Crystal  Space group  System  Functional  Remark  Result
stannite Cu2HgSiTe4  -  substitutional Mn impurity at the Hg site (MnHg), 1 out of 4  BEEF-vdW  -  total magnetic moment per cell 4.998 μ_B; highest spin moment of any atom 4.203 μ_B
CsH  P6_3/mmc  neutral vacancy on the H sublattice (VH), 36 atoms per supercell  GGA-PBEsol  -  total magnetic moment per cell 1 μ_B; highest spin moment of any atom 0.021 μ_B
Cd3Hg2Se5  R3m  substitutional Cu impurity at the Cd site (CuCd) (site 3 of 3), x_Cu = 8.33%  BLYP+D3  doubtful  total magnetic moment per cell 0.473 μ_B; highest spin moment of any atom 0.124 μ_B
Li4NbFe3O12  P2  substitutional Co impurity at the Fe site (CoFe) (site 2 of 3), 1 out of 6  r2SCAN+rVV10  not the ground state  total magnetic moment per cell 17 μ_B; highest spin moment of any atom 2.377 μ_B
CaLa2Se4  P2/m  substitutional Bi impurity at the Ca site (BiCa), 1 out of 4  TASK  doubtful  total magnetic moment per cell 0.999 μ_B; highest spin moment of any atom 0.341 μ_B
ZnO  R3m  N substituting for O (site 3 of 4), 25% N  r2SCAN+D3(BJ)-ATM  doubtful  total magnetic moment per cell 0.307 μ_B; highest spin moment of any atom 0.208 μ_B
Zr3GeO8  I-42m  substitutional Li impurity at the Zr site (LiZr) (8-fold site), 1 out of 6  r²SCAN  -  total magnetic moment per cell 3 μ_B; highest spin moment of any atom 0.557 μ_B
RuRh2Pd  P4/mmm  substitutional Co impurity at the Ru site (CoRu), 1 out of 8  GGA-PBEsol  doubtful  total magnetic moment per cell 1.114 μ_B
pyrite-type SnO2  -  substitutional Mg impurity at the Sn site (MgSn), 1 out of 16  r2SCAN+rVV10  -  total magnetic moment per cell 2 μ_B; highest spin moment of any atom 0.218 μ_B
MgVGaO4  Imma  neutral O self-interstitial (O_{i}), 28 atoms per supercell  HSE  -  total magnetic moment per cell 6 μ_B; highest spin moment of any atom 1.659 μ_B
Ba2V3O9  P21  Cr substituting for V (site 3 of 3), 1 in 6  r2SCAN+rVV10  -  total magnetic moment per cell 3 μ_B
RbLaTl2I6  R3  neutral La-on-Tl antisite (LaTl) (site 1 of 2), 30 atoms per supercell  GGA-PBEsol  -  total magnetic moment per cell 1.95 μ_B; highest spin moment of any atom 0.464 μ_B